First-principles data

When BeZn2SSe2 in Imm2 is calculated with GGA-PBEsol, the lowest optical phonon at the zone centre (negative if imaginary) is 70.86 cm⁻¹, the mean electronic relative permittivity is 6.574 and the long-wavelength refractive index (mean over directions) is 2.564.